Calculated properties

* NaZnCdInS$_4$ (Cm, monoclinic): DFT-PBEsol compression modulus 46 GPa
* ZrPt$_6$Zn$_5$ (C2/m, monoclinic), neutral platinum vacancy (VPt) (next to 4 Pt, 7 Zn and 1 Zr), 36-atom cell, from the pure elements: DFT-PBEsol E$_{form}$ 1.9 eV
* Ag2CrO2 (P-3m1), (10-10) surface, 10.1 Å film: hybrid DFT (HSE06) magnetization M 0.6 Bohr magnetons per atom
* Nb3SnS6 (P6322), neutral Nb interstitial, 40-atom cell: DFT (r2SCAN) maximum host-atom displacement 0.228 angstrom
* (001)-oriented Ra$_2$PdO$_3$ surface (Immm, orthorhombic), 6.7 Å film: hybrid DFT (HSE06) ionization potential (IP) 2.9 eV
* Sc$_2$InGaN$_4$ (R3m, rhombohedral), neutral gallium vacancy (VGa), 32-atom cell: DFT (r2SCAN) mean outward NN displacement Δr around the defect 0.129 angstrom, maximum host-atom displacement 0.164 angstrom
* Ba2CdP2 (Cmc21), (100) surface, 8.9 Å film: vdW-DF-C09 electron affinity (EA) 2.2 eV
* Y2NiPdSi (Cm): DFT (r2SCAN) crystallographic density D$_x$ 6.504 g/cc, average nearest-neighbour interatomic distance 2.629 angstrom, average distance from Ni to its 10 nearest neighbors 2.792 angstrom, average distance from Pd to its 10 nearest neighbors 2.824 angstrom